First-principles data

lead selenide (110) (Fm-3m) grown on tantalum(V) nitride (001) (Cmcm) | r²SCAN+rVV10 | work of separation (WoS) 1.01 J/m^2 | shortest interfacial contact distance 2.39 Å | interface dipole potential 0.10 eV
cadmium selenide (110) (F-43m) grown on silver aluminum sulfide (101) (I-42d) | r²SCAN+rVV10 | work of separation (WoS) 0.74 J/m^2 | shortest interfacial contact distance 2.37 Å | interface dipole potential -0.42 eV